DFT results

TaTlS₃ [R-3] was studied in r2SCAN+rVV10, where its modulus of elasticity in shear equals 12.8 GPa and its Young's modulus equals 34.7 GPa.

CdKP₇ [P321] was studied in DFT (r2SCAN), where its formation enthalpy equals -0.25 eV atom⁻¹.

Within r2SCAN+rVV10, SbAsTe₂I₂ [Cm] is found to have a net spin moment of 0.00 Bohr magnetons per atom.

Zr₂ICl₅ [Amm2] was studied in hybrid DFT (HSE06), where its calculated energy band gap equals 0.96 eV.